At the r2SCAN level, RuAsTe in P21/c shows a computed band gap of 1.08 eV.

At the r2SCAN level, ZrLi₂TeO₆ in R3 (T/K = 300) shows a frequency below which heat is carried in 100 nm grains (50%) of 101 cm-1 and a frequency below which heat is carried in 100 nm grains (90%) of 261 cm-1.

At the r2SCAN level, Zn₂GeSe₄ in I4̄2m (T/K = 300) shows a median free path (heat carriers) of 87 nm, a median speed (heat carriers) of 2.1 km/s and a median lifetime (heat carriers) of 40 ps.

At the PBEsol level, VCr₂Te₄ in C2/m shows a plasma energy (carriers by spin, majority) of 1.8 eV, a states at Fermi level (carriers by spin, majority) of 0.33 per eV per atom, an electron phonon coupling lambda (carriers by spin, majority) of 0.85, a transport electron phonon coupling (carriers by spin, majority) of 0.88, a plasma energy (carriers by spin, minority) of 1.5 eV and a states at Fermi level (carriers by spin, minority) of 0.22 per eV per atom.